Simulation summary

Calculations on HfRuCoNi [F-43m] (with the lattice vectors of TiRuCoNi) with LDA (VWN) yield an electronic density of states near the Fermi level (within about 0.2 eV) of 0.901 states/eV per atom, an average band velocity magnitude at EF of 1.845 10⁵ m/s, a spin polarisation in the vicinity of the Fermi level of -34.61 % and a largest single-site spin moment (m_max) of 1.611 Bohr magnetons.

Calculations on KLaTi2O6 [Amm2] (ε_[001] = +2%, uniaxial) with DFT-PBE yield an elastic strain energy of 2.031 meV atom⁻¹ and a uniaxial stress (tension positive) of 2.853 GPa.

Calculations on LaYPt4Ge4 [P4mm] (on the lattice of LaYPt4Si4) with DFT-PBEsol yield an average nearest-neighbour interatomic distance of 2.567 Å and a d_avg (Ge site to first-shell neighbours) of 2.448 Å.

Calculations on a nanosheet of SnPt4Se10 (+1% in-plane biaxial strain) with DFT-PBEsol yield an average nearest-neighbour interatomic distance of 2.517 Å, a height difference Δz between the highest and lowest atoms of 2.979 Å, a shortest Se–X distance (X in the first shell) of 2.502 Å and a longest center-to-vertex distance in the Se coordination polyhedron of 2.710 Å.

Calculations on Fe2Co3Ag3 [P4mm] (+1.5% strain along the [001] axis, no transverse cell relaxation) with r²SCAN+rVV10 yield a net magnetic moment μ of 1.42 μB per atom.

With MACE-MPA-0 (machine-learned potential), we obtain for Pb3C2Ge [Imm2] a V/N of 22.3 Å3/atom.

Calculations on wurtzite cadmium selenide [P63mc] ((0001) plane strained biaxially by +1.5%, remaining dimensions unchanged) with DFT-PBEsol yield an average nearest-neighbour interatomic distance of 2.656 Å, a shortest Cd–X distance (X in the first shell) of 2.656 Å and a longest center-to-vertex distance in the Cd coordination polyhedron of 2.657 Å.

Calculations on anti-Ruddlesden-Popper Sr4P2O [I4/mmm] with HSE06@PBE yield a calculated minimum direct band gap of 2.129 eV.

Calculations on Mg4GeHfO8 [P3m1] with MACE-MPA-0 (machine-learned potential) yield an E_f of -2.68 eV/atom.

With revPBE, we obtain for Sc3InN4 [C2/m] (-1.5% biaxial strain in the (001) plane) an effective mass of electrons of 0.44 m_0.

Calculations on hcp lithium metal [P63/mmc] with DFT-PBE yield an electronic density of states near the Fermi level (within about 0.2 eV) of 0.489 states/eV per atom and an average band velocity magnitude at EF of 7.891 10⁵ m/s.

Calculations on FePtNi6 [P4/mmm] with optB88-vdW yield a V/N of 11.6 Å3/atom.

Calculations on HfVSe4 [P21/c] with DFT-PBE yield an electronic density of states near the Fermi level (within about 0.4 eV) of 0.451 states/eV per atom, a spin polarisation in the vicinity of the Fermi level of 70.77 % and a largest single-site spin moment (m_max) of 1.772 Bohr magnetons.

With PBE+D3(BJ), we obtain for Fe4S3Te [P4mm] ((001) plane strained biaxially by +3%) (remark: doubtful) an electronic density of states near the Fermi level (within about 0.2 eV) of 0.618 states/eV per atom, an elastic strain energy of 17.67 meV atom⁻¹ and a mean in-plane stress (negative in compression) of 5.651 GPa.

With HSE06@PBE, we obtain for zinc-blende ZnS [F-43m] a calculated band gap of 3.40 eV. When ZnS (F-43m) is measured, the band gap is 3.84 eV (β, zincblende).

Calculations on Ba3Nb2SnO9 [Cmmm] (with the lattice vectors of Ba3Ti2SnO9) with DFT-PBE yield an average nearest-neighbour interatomic distance of 2.198 Å and an average distance from the Nb site to its 6 nearest neighbors of 2.031 Å.